Mg2InSbTe2 [Pmn21] by G0W0@r²SCAN (with r²SCAN's spin-orbit coupling added) => calculated minimum direct band gap (G0W0+SOC) 1.84 eV, smallest vertical gap minus band gap by single-shot GW including spin-orbit effects 0.00 eV
NaTiPdAgBi2 [I2_12_12_1], (101) surface plane by DFT (r2SCAN) => γ_surf 0.62 J/m2
TaPdPt2 [Pmmn] by DFT (r2SCAN) => calculated band gap E_g 0.00 eV
AgCuP2S2 [P3_1], (10-10) surface plane by DFT (r2SCAN) => γ_surf 0.46 J/m2
Li5Ni4GaTi2O12 [C2] by hybrid DFT (HSE06) => calculated band gap E_g 4.21 eV
Ir5Se8 [C2/m] by r²SCAN+rVV10 => atomic volume 19.6 Å³/atom
PtSiS [Pbca] by hybrid DFT (HSE06) => calculated band gap E_g 1.87 eV
TiCo4Be3 [Im-3m], spin-orbit: if heavy by DFT (r2SCAN) => minimum over directions of the phonon-limited resistivity ρ at 300 K (r2SCAN, with SOC correction if any) 8.27 micro-ohm cm, ratio of worst-direction to best-direction resistivity in r2SCAN, after any SOC correction 1.00, Ziman resistivity ρ_e-ph at T = 77 K 0.81 micro-ohm cm, temperature coefficient of the phonon-limited resistivity at 300 K (r2SCAN, with any spin-orbit correction) 0.406 % per K, τ_Drude (300 K, r2SCAN, SOC-corrected where applicable) 30.0 fs, bare plasma frequency from the r2SCAN functional, after any correction for spin-orbit effects 4.44 eV
CaCdTi2O6 [Pm] by r²SCANh => calculated minimum vertical gap between the valence and conduction bands 3.56 eV, ρ_calc 5.19 g/cm^3
ZrSn3O8 [Pmmm] by DFT (r2SCAN) => ρ_calc 6.47 g/cm^3, energy relative to competing phases 22 meV atom⁻¹, cohesion energy 5.50 eV atom⁻¹
CsI2Cl5 [P-1], (101) surface plane by r²SCAN+rVV10 => γ_surf 0.16 J/m2
VOs3BeB7 [P63mc] by DFT (r2SCAN) => ΔH_f -0.30 eV atom⁻¹
CrB2P4 [P6_3/mmc] by hybrid DFT (HSE06) => calculated minimum vertical gap between the valence and conduction bands 0.96 eV, ρ_calc 3.62 g/cm^3, energy relative to competing phases 176 meV atom⁻¹
SrGe3Si4 [Cm] by Meep, on r²SCAN => extinction ratio of the wire grid at 365 nm 43.7 dB, WGP transmittance at 365 nm 63 %
ZnSi3P2 [I-4m2] by HSEsol => calculated band gap E_g 0.63 eV
Ca5Ga6O14 [Cmc2_1] by hybrid DFT (HSE06) => calculated band gap E_g 4.91 eV